Calculated properties

crystal, symmetry, case, method, remark, result
AgMg2AlTe4, I-4, (105) surface, r2SCAN+rVV10, perhaps lowered by a distortion, surface formation energy 0.52 J m-2
Ba3CoO5, I4/mcm, -, r²SCAN, -, density 5.92 g/cm³; energy relative to competing phases -12 meV atom⁻¹; crystal binding energy relative to isolated atoms 5.17 eV per atom
ordered Ga0.5Al0.5Sb, "R3m, rhombohedral", -, HSE, -, "frequency of the highest optical mode at Γ calculated with the HSE06 hybrid functional, neglecting LO–TO splitting 324 cm^-1; dS/dΩ of the strongest Raman line within 150–450 cm⁻¹ (HSE06) 3421.8 10⁻⁹ per cm and steradian; HSE06 differential Raman cross section per unit volume summed over all non-LO lines between 150 and 450 cm⁻¹ 6962.3 10⁻⁹ per cm and steradian; HSE06 peak area of the strongest Raman mode in the 150–450 cm⁻¹ region, normalized to the area of the entire spectrum 48 %; position of the strongest Raman peak between 150 and 450 cm⁻¹ (HSE06) 218 cm^-1"
Al2InN3, "P63mc, hexagonal", -, DD-RSH-CAM with spin-orbit coupling, -, computed excess of the smallest direct bandgap over the fundamental bandgap at the DD-RSH-CAM level 0.00 eV
SiTe(01-12), "R3m, rhombohedral", -, r2SCAN+rVV10, -, surface formation energy 0.40 J m-2
K7P, "C2/c, monoclinic", -, r²SCAN, -, formation energy -0.11 eV per atom
ScZr4Te8, R-3m, (0001) surface, r²SCAN, -, surface formation energy 0.29 J m-2
Ge2InNi3, "P6/mmm, hexagonal", -, r²SCAN, -, density 8.20 g/cm³; energy relative to competing phases -18 meV atom⁻¹; crystal binding energy relative to isolated atoms 4.29 eV per atom; Fermi-level density of states 0.27 per eV per atom
Ti4Ni3, R-3, -, r²SCAN, -, volume 13.8 Å^3/atom
AgCdCuSe4Si(001), "I-4, tetragonal", -, r²SCAN, -, surface formation energy 0.27 J m-2
LiCa3RuO6, R-3c, "gap: HSE06, wavelength: 193, thickness: 500", "r2SCAN with independent particles and HSE06's gap, at long wavelengths", -, static refractive index in the independent-particle approximation 2.17; independent-particle birefringence Δn in the long-wavelength limit 0.019
GdY2Ni9, R-3m, -, r²SCAN, -, magnetic moment per atom 0.44 μB/atom
Cu5GeZn2, "Pm, monoclinic", -, isotropic Eliashberg theory in r2SCAN, -, r2SCAN superconducting transition temperature from isotropic Eliashberg theory 0.0 K
B2CoNb(210), "Pnma, orthorhombic", -, r²SCAN, -, work function 4.59 eV
MgHgSe2, I-42d, "temperature: 300, bands: hse06, carriers: holes, doping: 19", "AMSET without the carriers' screening of phonons (r2SCAN's bands fitted to HSE06's, with spin-orbit coupling)", -, "Seebeck coefficient calculated with AMSET at 300 K and a hole concentration of 10¹⁹ cm⁻³ 346 uV/K; AMSET-calculated p-type power factor maximized over carrier concentration at 300 K 4.1 μW/(cm K²); doping-optimised p-type AMSET power factor along the most favourable axis at 300 K 4.3 μW/(cm K²); p-type power factor anisotropy at 300 K (AMSET, best-axis peak over worst-axis value at the same doping) 1.1; ZT_max (p-type, T = 300 K, κph assumed) 0.11"
In2S, "P-3m1, trigonal", -, anisotropic Eliashberg theory in r2SCAN, -, r2SCAN superconducting critical temperature from the anisotropic Eliashberg equations with any spin–orbit coupling (SOC) correction applied 7.1 K
B2La4N5, "C2/m, monoclinic", -, optB86b-vdW, -, density 6.61 g/cm³; energy relative to competing phases -2 meV atom⁻¹; Fermi-level density of states 0.13 per eV per atom
CaMg2N2, "P-3m1, trigonal", -, "HSE06, on the structure from r2SCAN, of the electrons alone, at long wavelengths", -, HSE06-calculated refractive-index anisotropy Δn 0.092; n (HSE06) 2.222
stannite Cu2GeS4Zn, "I-42m, tetragonal", -, r2SCANh, -, magnetic moment per atom 0.00 μB/atom
BaBiCa, "P4/nmm, tetragonal", -, "Meep, on r2SCAN+rVV10", -, WGP ER (λ = 365 nm) 27.9 dB; transmission of the wire grid at 365 nm 65 %
ordered Ba0.5Ca0.5Br2, "P2/c, monoclinic", -, "PBEsol, with HSE06's band energies", -, "acoustic-mode share of the resistance to electron transport, to the nearest 5 percent 0.00 %; momentum relaxation time τm of electrons 8 fs; electron mobility along the highest-mobility axis (full matrix elements) 39 cm²/Vs; abs(S) at ne = 10¹⁸ cm⁻³ (same model) 350 uV/K; DOS effective mass m*d of electrons with HSE06 band energies 0.35 m_0; acoustic scattering fraction of the p-type resistivity ρac/ρ (nearest 5%) 0.00 %"
Fe2KS3, "Cmcm, orthorhombic", -, r²SCAN, -, formation energy -0.91 eV per atom
NbPd7(401), "Cmmm, orthorhombic", -, r²SCAN, -, surface formation energy 1.70 J m-2
Ag3SbTe4, "I-42m, tetragonal", -, r2SCAN+rVV10, -, formation energy -0.01 eV per atom
Ag3Ga, P-6m2, -, r²SCAN, -, density 9.57 g/cm³; energy relative to competing phases 24 meV atom⁻¹; crystal binding energy relative to isolated atoms 2.85 eV per atom; Fermi-level density of states 0.23 per eV per atom
B3CoV(131), "Cmcm, orthorhombic", non-spin-polarized, r²SCAN, -, work function 4.90 eV
KNbO8P2, "P21/c, monoclinic", -, HSE, -, computed smallest direct gap 5.19 eV
BaO4Pd2, "I41/a, tetragonal", -, r²SCAN, -, bulk modulus B0 98 GPa
Mg2O8Sn3, "P63mc, hexagonal", -, r²SCAN, -, magnetic moment per atom 0.00 μB/atom
GdPdBi, F-43m, -, r²SCAN, -, volume 25.4 Å^3/atom
Cu2K2S4Th, "C2/m, monoclinic", -, r²SCAN, -, density 4.50 g/cm³; energy relative to competing phases 1 meV atom⁻¹; crystal binding energy relative to isolated atoms 4.45 eV per atom
Li4Mo3O8, "C2, monoclinic", -, r2SCAN+U, -, volume 10.8 Å^3/atom